tetragonal AlGa2InAs4 (#82) by DFT-PBEsol -> V/N 24.0 Å³/atom
rhombohedral dizirconium carbide (#166) by DFT-r2SCAN -> lattice constant a 3.339 Å, unit-cell parameter c 16.16 Å, calculated density 6.208 g/cm3, mean nearest-neighbor separation 2.299 Å, minimum atomic pair distance r_min 2.299 Å